Calculated properties

DFT (r2SCAN) run on BaCu2Te2 (I4/mmm), without spin polarization finished: mean atomic volume = 25.9 Å^3/atom